DFT results

TiTaSi₄ (Pmma, #51), (100)-oriented surface, 3.6 Å film; PW91; N(E) within ~0.2 eV of EF 0.688 states/eV per atom
simple cubic germanium, (001)-oriented surface, 16.3 Å film; r2SCAN meta-GGA; N(E) within ~0.2 eV of EF 0.429 states/eV per atom
ZrGa₃ (I4/mmm, #139); DFT-LDA; N(E) within ~0.2 eV of EF 0.271 states/eV per atom; average vF 7.450 10⁵ m/s
hexagonal close-packed potassium metal, (0001)-oriented surface, 7.8 Å film; DFT (PBE); N(E) within ~0.2 eV of EF 0.768 states/eV per atom